Simulation summary

formula	space group	system	method	result
Ni2AuGa	No. 123	biaxially strained by -2.4% in the (001) plane	WC	volume 12.7 Å³/atom
ZrIrP	No. 216	-	DFT-LDA	electron effective mass 0.24 m_e
Mg3Zr	No. 123	-	r2SCAN meta-GGA	elastic Debye temperature 391.5 K
ScGa2AlN4	Amm2	-	DFT (PBEsol)	volume 11.9 Å³/atom
Ti3MoIr2	Cmmm	-	r2SCAN meta-GGA	lowest optical phonon at the zone centre (negative if imaginary) 111.0 cm⁻¹
Be2SnGeP4	No. 82	-	r2SCAN meta-GGA	formation energy -0.31 eV/atom
La4S4TeSe	C2/m	-	SCAN+rVV10	formation energy -2.32 eV/atom
ScAgSe2	No. 160	-	r2SCAN meta-GGA	volume 23.8 Å³/atom
CdEr3N	No. 221	-	r2SCAN meta-GGA	density of states within about 0.2 eV of the Fermi level 1.591 states/eV per atom; spin polarisation near the Fermi level -80.00 %; largest spin moment on one atom 2.885 μB
ZrTi2O6	No. 8	pressurized to 10 GPa	DFT (PBEsol)	volume 10.8 Å³/atom
MgHg4SSeTe3	No. 8	-	HISS	volume 30.8 Å³/atom
Na3Ag2AuF6	No. 12	-	r2SCAN meta-GGA	elastic Debye temperature 173.9 K